Calculated properties

DFT (r2SCAN) gives AlRuO3 in P2/c a cell volume per atom of 9.6 Å^3/atom.